| Compound | Space group | System | Theory | Remark | Change in the work function from the clean surface's [eV] |
|---|---|---|---|---|---|
| Cu | Fm-3m, no. 225 | Mo solute atom at the (111) surface, unreconstructed, with the B step (close-packed, with a triangular microfacet), on the vicinal (332) surface with terraces 11.7 Å wide, one Mo per 7.6 Å of step, with Mo in place of a step-edge Cu atom | PBEsol | converged only to about 0.04 eV | -0.04 |